Calculated properties

r2SCAN predicts that monoclinic W₃N₅ (No. 5) has a magnetization M of 0.00 μ_B/atom.